Simulation summary

gaseous ZrCpF2, name: (cyclopentadienyl)difluorozirconium
functional: ωB97M-V//ωB97X-D3(BJ)
weight of Zr-centered 4d orbitals in the relaxed anion's excess-electron orbital: 60 %
weight of Zr-centered 5s orbitals in the relaxed anion's excess-electron orbital: 28 %
weight of C-centered 2p orbitals in the relaxed anion's excess-electron orbital: 9 %
r_rms of the extra electron's orbital in the relaxed anion: 2.1 Å

gaseous Zr(NCO)4, name: tetrakis(isocyanato)zirconium
functional: ωB97M-V//ωB97X-D3(BJ)
weight of Zr-centered 4d orbitals in the relaxed anion's excess-electron orbital: 71 %
weight of Zr-centered 5s orbitals in the relaxed anion's excess-electron orbital: 9 %
weight of C-centered 2p orbitals in the relaxed anion's excess-electron orbital: 8 %
weight of O-centered 2p orbitals in the relaxed anion's excess-electron orbital: 5 %
r_rms of the extra electron's orbital in the relaxed anion: 1.9 Å

gaseous ZrF4(NMe3), name: tetrafluoro(trimethylamine)zirconium
functional: ωB97M-V//ωB97X-D3(BJ)
remark: the ion is at best metastable
weight of Zr-centered 4d orbitals in the relaxed anion's excess-electron orbital: 62 %
weight of Zr-centered 5s orbitals in the relaxed anion's excess-electron orbital: 23 %
weight of F-centered 2p orbitals in the relaxed anion's excess-electron orbital: 7 %
share of the attached electron's orbital in the relaxed anion not accounted for by the isolated atoms' occupied shells: 6 %
r_rms of the extra electron's orbital in the relaxed anion: 1.9 Å

gaseous Zr(OH), name: hydroxozirconium
functional: ωB97M-V//ωB97X-D3(BJ)
weight of Zr-centered 4d orbitals in the relaxed anion's excess-electron orbital: 93 %
share of the attached electron's orbital in the relaxed anion not accounted for by the isolated atoms' occupied shells: 7 %
r_rms of the extra electron's orbital in the relaxed anion: 1.6 Å

gaseous ZrCl4(CO), name: carbonyltetrachlorozirconium
functional: ωB97M-V//ωB97X-D3(BJ)
weight of Zr-centered 4d orbitals in the relaxed anion's excess-electron orbital: 43 %
weight of C-centered 2p orbitals in the relaxed anion's excess-electron orbital: 22 %
weight of Cl-centered 3p orbitals in the relaxed anion's excess-electron orbital: 14 %
weight of O-centered 2p orbitals in the relaxed anion's excess-electron orbital: 13 %
share of the attached electron's orbital in the relaxed anion not accounted for by the isolated atoms' occupied shells: 8 %
r_rms of the extra electron's orbital in the relaxed anion: 1.9 Å

gaseous ZrF4(AsH3), name: (arsine)tetrafluorozirconium
functional: ωB97M-V//ωB97X-D3(BJ)
weight of Zr-centered 4d orbitals in the relaxed anion's excess-electron orbital: 42 %
weight of H-centered 1s orbitals in the relaxed anion's excess-electron orbital: 18 %
weight of As-centered 4p orbitals in the relaxed anion's excess-electron orbital: 11 %
weight of Zr-centered 5s orbitals in the relaxed anion's excess-electron orbital: 8 %
weight of F-centered 2p orbitals in the relaxed anion's excess-electron orbital: 6 %
share of the attached electron's orbital in the relaxed anion not accounted for by the isolated atoms' occupied shells: 12 %

gaseous Zr(NEt2), name: (diethylamido)zirconium
functional: ωB97M-V//ωB97X-D3(BJ)
weight of Zr-centered 4d orbitals in the relaxed anion's excess-electron orbital: 91 %
share of the attached electron's orbital in the relaxed anion not accounted for by the isolated atoms' occupied shells: 6 %
r_rms of the extra electron's orbital in the relaxed anion: 1.7 Å

gaseous Zr(OEt)3, name: triethoxozirconium
functional: ωB97M-V//ωB97X-D3(BJ)
weight of Zr-centered 4d orbitals in the relaxed anion's excess-electron orbital: 48 %
weight of Zr-centered 5s orbitals in the relaxed anion's excess-electron orbital: 44 %
share of the attached electron's orbital in the relaxed anion not accounted for by the isolated atoms' occupied shells: 6 %
r_rms of the extra electron's orbital in the relaxed anion: 2.5 Å